Calculated properties

The point defect In_Bi in trigonal NiBiTe [P3m1] (1 in 9) was studied in PBEsol, where its electronic density of states near the Fermi level (within about 0.4 eV) equals 0.471 states/eV per atom.

Within r2SCAN+rVV10+SOC, the neutral point defect V_Sc (next to 2 Ge, 3 S and 1 Sc) in monoclinic Sc4GeS2 [P21/m] (28-atom cell) is found to have an electronic density of states near the Fermi level (within about 0.4 eV) of 0.584 states/eV per atom.

Within r2SCAN+rVV10, the neutral point defect B_i in hexagonal Ti3FePd12 [P-6m2] (48-atom cell) is found to have an electronic density of states near the Fermi level (within about 0.4 eV) of 0.362 states/eV per atom, a spin polarisation of the electronic states near the Fermi level of -28.62 % and a largest local spin magnetic moment μ_spin of 3.619 Bohr magnetons.

Within r2SCAN, rhombohedral UCo3 [R-3m] is found to have an electronic density of states near the Fermi level (within about 0.4 eV) of 1.445 states/eV per atom.

Within HSE06, the neutral point defect V_Ni (site 3 of 3) in hexagonal NbNi7 [P-6m2] (24-atom cell) (remark: doubtful: the average over energy may be far from the value at the Fermi level itself, and can even change the other way) is found to have an electronic density of states near the Fermi level (within about 0.4 eV) of 0.685 states/eV per atom.

Within PBEsol, the neutral point defect V_In in tetragonal Ag9ZnIn2 [P4/mmm] (24-atom cell) is found to have an electronic density of states near the Fermi level (within about 0.4 eV) of 0.287 states/eV per atom.

monoclinic NbMo3S3Se5 [Cm] was studied in LDA (remark: doubtful: the average over energy may be far from the value at the Fermi level itself, and can even change the other way), where its electronic density of states near the Fermi level (within about 0.4 eV) equals 0.334 states/eV per atom.

The neutral point defect Sc_i in monoclinic Sc6GeSe2S3 [C2/m] (36-atom cell) was studied in r2SCAN, where its electronic density of states near the Fermi level (within about 0.4 eV) equals 0.480 states/eV per atom.

Within rVV10, rhombohedral AgCu [R-3m] is found to have an electronic density of states near the Fermi level (within about 0.4 eV) of 0.282 states/eV per atom.

Hf substituting for Al in B2 NiAl [Pm-3m] (6.25% Hf) was studied in BEEF-vdW, where its electronic density of states near the Fermi level (within about 0.4 eV) equals 0.451 states/eV per atom.

The point defect Bi_V in a sheet of HfVS2Se2 (1 in 6) was studied in PBEsol, where its electronic density of states near the Fermi level (within about 0.4 eV) equals 0.432 states/eV per atom, its spin polarisation of the electronic states near the Fermi level equals 62.01 %, its M_tot per cell equals 4.308 Bohr magnetons and its largest local spin magnetic moment μ_spin equals 1.053 Bohr magnetons.

HfZr19Ga12O4 [Amm2] was studied in PBEsol, where its electronic density of states near the Fermi level (within about 0.4 eV) equals 0.618 states/eV per atom.